Hf$_3$Ti$_2$S$_{10}$, Se$_{\mathrm{S}}$ center (site 3 of 5) in a sheet, site fraction 1/20 / HSE06 hybrid DFT / EA: 5.3 eV
HfPt$_3$Se$_8$ [C2/m, #12], ultrathin sheet, 1-layer-thick film / rVV10 / EA: 4.8 eV